Calculated properties

We ran DFT (r2SCAN) on Na3TaSe3S in Cm and found that its heat of formation is -1.19 eV/atom.
We ran DFT (PBEsol) on Cr2TiNbHf2N6 in C2 and found that its heat of formation is -1.29 eV/atom.
When CsVOBr2Cl2 in C2 is calculated with DFT (PBEsol), the heat of formation is -1.59 eV/atom.
We ran SOGGA on ZnInGaS3Te in P1 (remark: doubtful: it includes the strain energy of another functional's geometry) and found that its heat of formation is -0.55 eV/atom.
We ran HSE06+D3(BJ) on ZrHf2Se4Te2 in P3m1 and found that its heat of formation is -1.35 eV/atom.
When Zn4SSe2Te in I-42m is calculated with PET-OMAD-S (machine-learned potential), the heat of formation is -0.63 eV/atom.
When TiInSeS in R3m is calculated with BEEF-vdW, the heat of formation is -0.95 eV/atom.
When CaIrNiSi2 in I-4m2 is calculated with DFT (r2SCAN), the heat of formation is -0.81 eV/atom.
We ran DFT (PBEsol) on KTaSe2 in P-6m2 and found that its heat of formation is -0.95 eV/atom.
When Ca2AuN in R3m is calculated with SCAN (remark: doubtful: it includes the strain energy of another functional's geometry), the heat of formation is -0.94 eV/atom.
When Ti3Zn2NiInAl2 in Amm2 is calculated with optPBE-vdW, the heat of formation is -0.30 eV/atom.
When Cd3ZnS2Te2 in P3m1 is calculated with PET-MAD-S 1.6 (machine-learned potential), the heat of formation is -0.68 eV/atom.
When VMnIrNi in Pmmm is calculated with r2SCAN-L (remark: doubtful: it includes the strain energy of another functional's geometry), the heat of formation is -0.36 eV/atom.
When Ru4Al3Sn in Im-3m is calculated with DFT (r2SCAN), the heat of formation is -0.55 eV/atom.
When KHgBiF6 in P-6 is calculated with AM05 (remark: doubtful: it includes the strain energy of another functional's geometry), the heat of formation is -2.11 eV/atom.
When Zn3S2Se in Pmn21 is calculated with AM05 (remark: doubtful: it includes the strain energy of another functional's geometry), the heat of formation is -0.72 eV/atom.
When Mg3HgO4 in P4/mmm is calculated with r2SCAN+rVV10 (remark: doubtful: it includes the strain energy of another functional's geometry), the heat of formation is -2.22 eV/atom.
We ran hybrid DFT (HSE06) on Y4AsSb3 in Cmmm and found that its heat of formation is -1.49 eV/atom.
When BaCa2S3 in Immm is calculated with DFT (r2SCAN), the heat of formation is -2.40 eV/atom.
We ran vdW-DF3-opt2 on Mg2Zn3S2Te3 in R3m (remark: doubtful: it includes the strain energy of another functional's geometry) and found that its heat of formation is -0.76 eV/atom.
We ran DFT-LDA on SbGaO2S in P4mm and found that its heat of formation is -1.46 eV/atom.
We ran DFT (PBEsol) on ZrTiW2Si2 in P4mm and found that its heat of formation is -0.52 eV/atom.
When NbTiN in P4/nmm is calculated with DFT (r2SCAN), the heat of formation is -0.95 eV/atom.
We ran WC on In2SnS in I-42d (remark: doubtful: it includes the strain energy of another functional's geometry) and found that its heat of formation is -0.19 eV/atom.
When LiNi2Au9 in P-3m1 is calculated with DFT (PBEsol), the heat of formation is -0.07 eV/atom.
When CaCu4P2 in R-3m is calculated with optB88-vdW, the heat of formation is -0.43 eV/atom.
When TiCu2 in Cmcm is calculated with TM, the heat of formation is -0.09 eV/atom.
We ran r2SCAN-L on Rh2CuSi in Fm-3m and found that its heat of formation is -0.47 eV/atom.
When NaAlSi in P63/mmc is calculated with DFT (r2SCAN), the heat of formation is -0.05 eV/atom.
We ran SCAN on SrMgCu2Ge2 in P-3m1 and found that its heat of formation is -0.41 eV/atom.
When BiSb3Te6 in Pm is calculated with DFT-LDA, the heat of formation is -0.14 eV/atom.
We ran DFT-LDA on Pb4Se2TeS in Cm and found that its heat of formation is -0.49 eV/atom.